Simulation summary

With TPSS, we obtain for tetragonal Pb2Pd [I4/mcm, No. 140] a density of states within about 0.4 eV of the Fermi energy of 0.469 states/eV per atom.
With DFT-PBE, we obtain for neutral tellurium on the tantalum site in monoclinic Se2TaTe2Zr [P2/m, No. 10] (supercell size: 24 atoms) a density of states within about 0.4 eV of the Fermi energy of 0.435 states/eV per atom.